{"compound": "4H-SiC", "space_group": "P63mc", "system": "O on C's site next to S on C's site, in its lowest form at each charge", "method": "HSE06", "remark": "not checked against measurements", "relaxation volume (charge +2, Fermi level at the valence band top) [Å³]": 10.4, "relaxation volume (charge +2, Fermi level at the conduction band bottom) [Å³]": 11.2, "slope of the formation energy with tensile biaxial strain in the (001) plane (charge +2, Fermi level at the valence band top) [meV/%]": -337, "slope of the formation energy with tensile strain under uniaxial stress along [100] (charge +2, Fermi level at the valence band top, minimum over orientations) [meV/%]": -266, "slope of the formation energy with tensile strain under uniaxial stress along [100] (charge +2, Fermi level at the valence band top, maximum over orientations) [meV/%]": -47}
{"compound": "m-HfO2", "system": "Li-Y pair (Li_i–Y_Hf), lowest formation energy configuration for each q", "method": "HSE06", "remark": "not checked against measurements", "relaxation volume (charge 0) [Å³]": 9.4, "slope of the formation energy with tensile biaxial strain in the (001) plane (charge 0) [meV/%]": -178, "slope of the formation energy with tensile strain under uniaxial stress along [100] (charge 0) [meV/%]": -82}